formula	case	theory	remark	aa component of the electronic dielectric tensor	ion-clamped dielectric constant along b	optical permittivity ε∞ along c
anatase TiO2 with 3 Si for Ti in 8 formula units	one quasi-random cell, stress-free, space group P2, the ideal anatase cell's axes a ≤ b	PBEsol on r2SCAN+rVV10 geometries	this method missed its lab check	5.48	5.48	5.49
SrTiO3 perovskite	(111) film at +1% biaxial strain, space group Cc, pseudocubic axes a ≤ b ≤ c	LDA	the same calculation in PBEsol on the r2SCAN+rVV10 structure missed its lab check	6.32	6.29	6.29
rutile TiO2 codoped with 1 Al_Ti and 1 F_O per 8 f.u.	most stable candidate in the search, (101) layer of P1 symmetry locked in plane to the IrO2 lattice, rutile prototype axes	PBEsol on r2SCAN+rVV10 geometries	this method missed its lab check; for one orientation of the dopants	6.47	6.27	7.40
Si-doped anatase TiO2 (1 Si replacing Ti per 8 f.u.)	(001) epilayer, biaxial strain 0%, SG P-42m, parent anatase axes, a ≤ b	LDA	the same calculation in PBEsol on the r2SCAN+rVV10 structure missed its lab check	6.42	6.42	6.03
rutile TiO2 with 2 Ti replaced by Al and 1 oxygen vacancy in a supercell of 16 formula units	lowest-energy ordering sampled, (110) thin film, 50% of the misfit with SnO2 accommodated elastically, Cm structure, undistorted rutile axes labeled so that a ≤ b	LDA	the same calculation in PBEsol on the r2SCAN+rVV10 structure missed its lab check; the rutile cell can't hold a distortion that may lower it; for one orientation of the dopants	6.24	6.24	7.12
superlattice built from repeated rutile TiO2/ZrO2 (001) bilayers	5 and 1 cation planes in turn, stress-free, space group Cmcm, the ideal rutile cell's axes a ≤ b	PBEsol	the same calculation in PBEsol on the r2SCAN+rVV10 structure missed its lab check; the rutile cell can't hold a distortion that may lower it	6.62	6.62	7.88
anatase TiO2 supercell of 8 formula units with 1 Bi and 1 Ta substituting for Ti	lowest-energy configuration found, zero stress, space group P1, axes of the ideal anatase cell with a ≤ b	LDA	the same calculation in PBEsol on the r2SCAN+rVV10 structure missed its lab check	6.60	6.55	6.09
TiO2 in its anatase form	(100) film at -1% biaxial strain, space group Imma, the ideal anatase cell's axes	PBEsol	the same calculation in PBEsol on the r2SCAN+rVV10 structure missed its lab check	6.75	6.97	6.25